Formula; Space group; Theory; Remark; Result
CaAl2Sb2O7; R32; r2SCAN+U, scaled to measurement; relaxed in a mixed state, so perhaps too high; Mn²⁺ luminescence energy from r2SCAN+U 2.25 eV
(0001) ZnHfO3 surface; R-3, #148; r²SCAN; -; r²SCAN adsorption energy E_ads of molecularly adsorbed H2 -0.09 eV
ordered GeSe0.25S0.75; P-1, #2; the study of doping limits (r2SCAN+rVV10, against HSE06's band edges); -; "CBM energy minus n-type Fermi-level pinning energy 0.69 eV; p-type doping limit relative to the valence band maximum -0.29 eV"
low kalsilite (KAlSiO4); -; the Bethe-Salpeter equation (on r2SCAN's bands); -; "BSE binding energy of the lowest singlet exciton 1.086 eV; energy of the first non-dark singlet exciton relative to the lowest singlet 0.000 meV; E(S_1) − E(T_1) 120.4 meV"
(010) Th5Ge4Se surface; Immm, #71; r2SCAN+rVV10; -; E_vac − E_F 3.46 eV
(20-3) Bi2AlS4Br surface; C2/m, #12; r2SCAN+D4; -; surface energy γ 0.29 J/m2
Pd15Sb; P4/mmm, #123; r²SCAN; -; V/N 15.2 Å3/atom
Ag2SiTe3; Cmc21, #36; r2SCAN+rVV10; -; E_form -0.06 eV/atom
KMo3Te3; P63/m, #176; r2SCAN+rVV10; -; E_form -0.57 eV/atom
SrPd4Au8; I4/mmm, #139; RPBE; −1.84 eV on another face; RPBE adsorption energy of O relative to that of OOH -2.08 eV
Cu2ZnSiTe3S; P1, #1; HSE06; -; net spin moment 0.00 μB/atom
Yb2Te5O13; P-1, #2; r2SCAN, with faces that a learned potential relaxed and DFT didn't; -; E_form of a 5 nm particle from MLFF-relaxed slabs not re-relaxed in DFT -1.666 eV/atom
V5W5Si6; Cm, #8; r²SCAN; -; "density ρ 10.18 g/cm³; E_hull (compound itself excluded from the hull) 41 meV atom⁻¹; cohesive energy of the solid 6.11 eV/atom; DOS(E_F) 0.63 per eV per atom"
(0001) AgSn4Se8 surface; R-3m, #166; RPBE; relaxed again to a c axis 8% longer than its try's; "DFT-RPBE CO adsorption energy -0.50 eV; DFT-RPBE COOH adsorption energy 0.48 eV; E_ads(CO) − E_ads(COOH) (RPBE) -0.98 eV"
europium(II) molybdate; I41/a, #88; r²SCAN; -; V/N 13.9 Å3/atom
ScPtAl; Pnma, #62; r²SCAN; -; "density ρ 8.47 g/cm³; E_hull (compound itself excluded from the hull) -94 meV atom⁻¹; cohesive energy of the solid 5.67 eV/atom; DOS(E_F) 0.43 per eV per atom"